First-principles data

the aqueous cleavage of the Si-Ge bond of Si(OH)3-GeH3 (a cluster model of SiGe) by F⁻ with NH4⁺, 3 further explicit waters, etchant at 1 mol/L, its parts already together, associative path by PBE0-D3(BJ)/SMD//B3LYP-D4 (remark: this method missed its lab check; ωB97M-V's barriers for Ge and SiGe are far above those from measured etch rates) → ΔG‡ at 25 °C (maximum rise in G from the reactants or any prior minimum) 38.2 kJ/mol, log10 of the Eyring rate constant per bond (s⁻¹) at 25 °C and 1 M preassociated etchant 6.1
aqueous-phase rupture of the Si–O linkage by HF in titanium silicate modeled as the cluster Si(OH)3-OTi(OH)3, 1 M etchant, 3 more waters treated explicitly, associative channel by r²SCAN-D4/SMD//B3LYP-D4 (remark: this method missed its lab check; the metal has fewer neighbors than in many solids, so may react far more easily than its film; the metal may hold too few waters; forms with a further bridge, which can be much lower, were left out) → ΔG‡ at 25 °C (maximum rise in G from the reactants or any prior minimum) 42.5 kJ/mol, log10 of the Eyring rate constant per bond (s⁻¹) at 25 °C and 1 M etchant 5.3